When H6 K2 Ti1 in No. 189 is calculated with WC, the elastic Debye temperature is 522.5 K.
We ran DFT-HSE06 on Cl2 F1 Lu1 in No. 15 (at 16 GPa) and found that its calculated smallest direct gap is 6.295 eV.
When Se3 Zr1 in No. 11 is calculated with r2SCAN+D3(BJ), the shortest distance from Zr to its first shell of neighbours is 2.732 Å and the longest distance from Zr to its first shell of neighbours is 2.884 Å.
When ordered In0.25Al0.75As0.75Sb0.25 in No. 156 is calculated with DFT (LDA), the formation energy is -0.31 eV/atom.
We ran DFT-HSE06 on Br3 Cu1 in No. 166 (on the lattice of AgBr3) and found that its calculated smallest direct gap is 1.171 eV.
We ran PET-OMAD-S (machine-learned potential) on Cs2Sb2STe2Se in P1 and found that its formation energy is -0.58 eV/atom.
When Cd1 F6 Sr1 Zn1 in No. 149 (+2% biaxial strain in the (0001) plane) is calculated with DFT-HSE06, the volume is 15.7 Å³/atom.
When Ag1 Cu1 Fr2 S4 in No. 38 is calculated with DFT-HSE06, the volume is 38.6 Å³/atom.